Within transition-state theory on optB88-vdW//r2SCAN+rVV10, (cyclopentadienyl)tris(dimethylamido)zirconium adsorbed on a full inhibitor layer of (dimethylamino)trimethylsilane (bound by SiMe3(NMe2) + H* → SiC3H9* + C2H7N; 2.5 per nm²), less one molecule per cell, on a-HfO2 slab with 6.7 surface OH per nm² (cell footprint 1.19 nm², gas pressure set to 10 Pa) (remark: not checked against measurements; one patch of a glass that a learned potential made; with estimated vibrations) is found to have a log10(equilibrium coverage) of the molecularly adsorbed species at 250 °C, as a fraction of sites and with reactions neglected of -2.1.